Computed values

r2SCAN meta-GGA run on IrRhLa2B2N2 [P-4m2] finished: avg. Bader vol. (La) = 19.1 Å3, avg. Bader vol. (Rh) = 15.7 Å3, avg. Bader vol. (Ir) = 18.1 Å3, avg. Bader vol. (B) = 5.2 Å3, avg. Bader vol. (N) = 15.3 Å3
r2SCAN meta-GGA run on Ir2RuSc3Ge3 [Amm2] finished: avg. Bader vol. (Sc) = 10.4 Å3, avg. Bader vol. (Ru) = 19.4 Å3, avg. Bader vol. (Ir) = 22.0 Å3, avg. Bader vol. (Ge) = 17.5 Å3
r2SCAN meta-GGA run on Mo3Nb2 [I4/mmm] finished: avg. Bader vol. (Nb) = 15.0 Å3, avg. Bader vol. (Mo) = 17.5 Å3
r2SCAN meta-GGA run on GaZnAg [C2/m] finished: avg. Bader vol. (Ag) = 18.6 Å3, avg. Bader vol. (Zn) = 14.7 Å3, avg. Bader vol. (Ga) = 18.2 Å3
r2SCAN meta-GGA run on AuRuLa2 [P2/m] finished: avg. Bader vol. (La) = 22.0 Å3, avg. Bader vol. (Ru) = 26.0 Å3, avg. Bader vol. (Au) = 29.6 Å3
r2SCAN meta-GGA run on Ga8Ni4Sr [I4/mmm] finished: avg. Bader vol. (Sr) = 16.2 Å3, avg. Bader vol. (Ni) = 13.4 Å3, avg. Bader vol. (Ga) = 15.1 Å3
r2SCAN meta-GGA run on Pt5NaGe2 [Immm] finished: avg. Bader vol. (Na) = 8.9 Å3, avg. Bader vol. (Pt) = 20.1 Å3, avg. Bader vol. (Ge) = 13.4 Å3
r2SCAN+rVV10 run on NpCaRb2Te4 [P2/m] finished: avg. Bader vol. (Rb) = 30.1 Å3, avg. Bader vol. (Ca) = 14.9 Å3, avg. Bader vol. (Np) = 22.8 Å3, avg. Bader vol. (Te) = 51.4 Å3
r2SCAN+U run on BaSrY4Cu2O10 [Pmc21] finished: avg. Bader vol. (Ba) = 22.6 Å3, avg. Bader vol. (Sr) = 17.7 Å3, avg. Bader vol. (Y) = 11.9 Å3, avg. Bader vol. (Cu) = 9.8 Å3, avg. Bader vol. (O) = 13.5 Å3
r2SCAN meta-GGA run on KGa2VO6 [C2/c] finished: avg. Bader vol. (K) = 19.3 Å3, avg. Bader vol. (Ga) = 8.2 Å3, avg. Bader vol. (V) = 7.7 Å3, avg. Bader vol. (O) = 16.5 Å3
r2SCAN meta-GGA run on WPdPt6 [P4/mmm] finished: avg. Bader vol. (W) = 12.2 Å3, avg. Bader vol. (Pd) = 14.1 Å3, avg. Bader vol. (Pt) = 15.9 Å3
r2SCAN meta-GGA run on CsK2CuF6 [P21/c] finished: avg. Bader vol. (Cs) = 35.3 Å3, avg. Bader vol. (K) = 19.5 Å3, avg. Bader vol. (Cu) = 7.1 Å3, avg. Bader vol. (F) = 15.8 Å3
r2SCAN+U+rVV10 run on Cr3NaRb4Br12 [Im-3m] finished: avg. Bader vol. (Rb) = 29.0 Å3, avg. Bader vol. (Na) = 8.6 Å3, avg. Bader vol. (Cr) = 11.3 Å3, avg. Bader vol. (Br) = 36.0 Å3
r2SCAN meta-GGA run on ZnPd6Sb [P4/mmm] finished: avg. Bader vol. (Pd) = 15.8 Å3, avg. Bader vol. (Zn) = 11.6 Å3, avg. Bader vol. (Sb) = 16.4 Å3
r2SCAN meta-GGA run on GaRh2Sr3 [Pnma] finished: avg. Bader vol. (Sr) = 22.3 Å3, avg. Bader vol. (Rh) = 38.5 Å3, avg. Bader vol. (Ga) = 22.2 Å3
r2SCAN meta-GGA run on SnZn3Y2 [Fmmm] finished: avg. Bader vol. (Y) = 16.9 Å3, avg. Bader vol. (Zn) = 21.0 Å3, avg. Bader vol. (Sn) = 31.1 Å3
r2SCAN meta-GGA run on Al3Au4CaSr2 [P-4m2] finished: avg. Bader vol. (Sr) = 19.8 Å3, avg. Bader vol. (Ca) = 13.9 Å3, avg. Bader vol. (Au) = 34.8 Å3, avg. Bader vol. (Al) = 13.2 Å3
r2SCAN meta-GGA run on CuNi4Y2Ge3 [P-4m2] finished: avg. Bader vol. (Y) = 14.8 Å3, avg. Bader vol. (Ni) = 14.6 Å3, avg. Bader vol. (Cu) = 13.9 Å3, avg. Bader vol. (Ge) = 17.8 Å3
r2SCAN+rVV10 run on C20H10ClFN2O [P-1] finished: avg. Bader vol. (C) = 9.7 Å3, avg. Bader vol. (H) = 6.6 Å3, avg. Bader vol. (O) = 19.4 Å3, avg. Bader vol. (N) = 13.1 Å3, avg. Bader vol. (Cl) = 29.1 Å3, avg. Bader vol. (F) = 16.0 Å3
r2SCAN meta-GGA run on Sr2PdCu4Sb3 [P-4m2] finished: avg. Bader vol. (Sr) = 18.8 Å3, avg. Bader vol. (Pd) = 22.1 Å3, avg. Bader vol. (Cu) = 16.1 Å3, avg. Bader vol. (Sb) = 28.7 Å3
r2SCAN meta-GGA run on Pd15Mn4Ti [P4/mmm] finished: avg. Bader vol. (Ti) = 9.5 Å3, avg. Bader vol. (Mn) = 10.9 Å3, avg. Bader vol. (Pd) = 16.2 Å3
r2SCAN meta-GGA run on Ga7Co5Sc [Imm2] finished: avg. Bader vol. (Sc) = 11.2 Å3, avg. Bader vol. (Co) = 12.7 Å3, avg. Bader vol. (Ga) = 14.5 Å3
r2SCAN+rVV10 run on Sr2SeS [R3m] finished: avg. Bader vol. (Sr) = 19.7 Å3, avg. Bader vol. (Se) = 40.3 Å3, avg. Bader vol. (S) = 36.2 Å3
r2SCAN meta-GGA run on Ir3ScB4 [P63/m] finished: avg. Bader vol. (Sc) = 9.0 Å3, avg. Bader vol. (Ir) = 16.4 Å3, avg. Bader vol. (B) = 6.9 Å3
r2SCAN meta-GGA run on TiCuNaTeSe2 [P21/m] finished: avg. Bader vol. (Na) = 9.9 Å3, avg. Bader vol. (Cu) = 13.8 Å3, avg. Bader vol. (Ti) = 10.2 Å3, avg. Bader vol. (Te) = 37.2 Å3, avg. Bader vol. (Se) = 31.4 Å3
r2SCAN+U run on Fe2SnP3O12 [R-3c] finished: avg. Bader vol. (Fe) = 7.6 Å3, avg. Bader vol. (Sn) = 16.2 Å3, avg. Bader vol. (P) = 2.8 Å3, avg. Bader vol. (O) = 15.4 Å3
r2SCAN meta-GGA run on TaLaAsO [P4/nmm] finished: avg. Bader vol. (La) = 19.4 Å3, avg. Bader vol. (Ta) = 18.2 Å3, avg. Bader vol. (As) = 27.2 Å3, avg. Bader vol. (O) = 13.1 Å3
r2SCAN meta-GGA run on CrY3Na4S8 [R-3m] finished: avg. Bader vol. (Na) = 9.3 Å3, avg. Bader vol. (Y) = 14.1 Å3, avg. Bader vol. (Cr) = 10.8 Å3, avg. Bader vol. (S) = 31.8 Å3
r2SCAN meta-GGA run on Ti3Co2Al [P4/mmm] finished: avg. Bader vol. (Ti) = 10.9 Å3, avg. Bader vol. (Co) = 17.0 Å3, avg. Bader vol. (Al) = 19.1 Å3
r2SCAN meta-GGA run on Ga4Au3AgSr2 [P-4m2] finished: avg. Bader vol. (Sr) = 19.0 Å3, avg. Bader vol. (Ag) = 22.2 Å3, avg. Bader vol. (Au) = 27.8 Å3, avg. Bader vol. (Ga) = 17.6 Å3
r2SCAN meta-GGA run on Cd7Th6 [Pbam] finished: avg. Bader vol. (Th) = 29.5 Å3, avg. Bader vol. (Cd) = 24.1 Å3
r2SCAN meta-GGA run on Heusler SnPd2Tb finished: avg. Bader vol. (Tb) = 15.4 Å3, avg. Bader vol. (Pd) = 20.3 Å3, avg. Bader vol. (Sn) = 21.1 Å3